First-principles data

We ran DFT-HSE06 on Li2ZrF6 (P-31m) and found that its calculated minimum direct band gap is 9.232 eV. We ran MEAM (force field) on Pd7Al3 (C2/m) and found that its compression modulus is 171 GPa.